Computed values

r²SCAN predicts that LaTiN₂ [Pmmn] has a shear modulus of 86 GPa and a tensile modulus of 221 GPa.
r²SCAN predicts that MoB-type tungsten monoboride has a shear modulus of 221 GPa and a tensile modulus of 550 GPa. As measured, WB (β, orthorhombic Bf CrB-type, Cmcm) has a Young's modulus of 608 GPa.
r²SCAN predicts that Sc₆Sn₂O [P-3m1] has a shear modulus of 49 GPa and a tensile modulus of 124 GPa.
r²SCAN gives ScNiSn [Pnma] a shear modulus of 43 GPa and a tensile modulus of 115 GPa.
r²SCAN predicts that Ba₇Bi₃O₂ [I4/mmm] has a shear modulus of 17 GPa and a tensile modulus of 44 GPa.
r²SCAN predicts that Er₂MgSi₂ [P4/mbm] has a shear modulus of 68 GPa and a tensile modulus of 162 GPa.
r²SCAN gives Y₆Cu₂In [Immm] a shear modulus of 25 GPa and a tensile modulus of 66 GPa.
r²SCAN gives TlPbBi [Cmc2₁] a shear modulus of 8 GPa and a tensile modulus of 21 GPa.
r²SCAN+rVV10 gives 3C-gallium(III) phosphide a shear modulus of 58 GPa and a tensile modulus of 143 GPa. In experiments on it, the shear modulus is 56 GPa (polycrystal, 298 K) and the Young's modulus is 139 GPa (polycrystal, 298 K).
r²SCAN predicts that inverse perovskite Sr₃GeO [Pnma] has a shear modulus of 36 GPa and a tensile modulus of 86 GPa.
r²SCAN gives Nb₅Al₂C₃ [R-3m] a shear modulus of 134 GPa and a tensile modulus of 330 GPa.
r²SCAN gives Ca₂CuAl₄Ge₂ [I4/mmm] a shear modulus of 44 GPa and a tensile modulus of 109 GPa.